{"formula": "EtOH adsorbed on bare α-quartz SiO2(0001), closed by siloxane bridges", "case": "coverage 0.70 per nm², intact", "xc": "r2SCAN+rVV10", "net Bader charge on the adsorbate [e]": 0.00, "vacuum level shift on adsorption [eV]": 0.08}
{"formula": "CH3CH2I adsorbed on Ru(0001) precovered with 1.9 (EtCp) per nm²", "case": "1.59 nm² cell", "xc": "rev-vdW-DF2", "net Bader charge on the adsorbate [e]": 0.00, "work function change on adsorption [eV]": -0.20, "highest harmonic wavenumber of the adsorbate [cm-1]": 3036}
{"formula": "CHCHC adsorbed on Al-terminated Al3Ti(110)", "xc": "rev-vdW-DF2", "net Bader charge on the adsorbate [e]": -2.88, "work function change on adsorption (one adsorbate per 1.4 nm²) [eV]": -0.12, "highest harmonic wavenumber of the adsorbate [cm-1]": 2898}
{"formula": "CHCHCC adsorbed on Al-terminated Al3Ta(110)", "xc": "rev-vdW-DF2", "net Bader charge on the adsorbate [e]": -2.95, "work function change on adsorption (one adsorbate per 1.4 nm²) [eV]": 0.00, "highest harmonic wavenumber of the adsorbate [cm-1]": 3049}